Computed values

The complex formed by an oxygen monovacancy and tin on the hafnium site in baddeleyite-type hafnium(IV) oxide (+1 charge state, spin-1/2, at the O site with 3 Hf neighbors at an average distance of 2.08 Å, near-C1 symmetry) was studied in PBEsol on HSE06 geometries (remark: this charge is never the stable one), where its spin population summed over all Hf atoms equals 0.12 electrons, its spin population summed over all O atoms equals 0.52 electrons and its spin population summed over all Sn atoms equals 0.36 electrons.

Within DFT-HSE06, a vacancy of Hf in HfSiO4 (I41/amd) (charge +2, spin 1, about C2 symmetry) (remark: the state is in doubt) is found to have a spin population summed over all Hf atoms of -0.02 electrons, a spin population summed over all O atoms of 2.03 electrons and a spin population summed over all Si atoms of -0.01 electrons.

Within DFT-HSE06, the complex formed by an oxygen monovacancy and nitrogen on the oxygen site in monoclinic hafnium zirconate (HfZrO4) (No. 7) (polar orthorhombic phase, Hf and Zr in alternate (001) planes, charge 0, spin 1/2, on the O site with 1 Hf and 2 Zr at a mean 2.11 Å and the O site with 2 Hf and 2 Zr at a mean 2.19 Å, about C1 symmetry) is found to have a spin population summed over all Hf atoms of 0.19 electrons, a spin population summed over all N atoms of 0.06 electrons, a spin population summed over all O atoms of 0.29 electrons and a spin population summed over all Zr atoms of 0.46 electrons.